Crystal & Space group & Method & Formation energy [eV/atom] \\
\hline
MgMn$_{3}$CrO$_{8}$ & #8 & r2SCAN+U & -2.15 \\
lutetium arsenate & #13 & HSE & -2.26 \\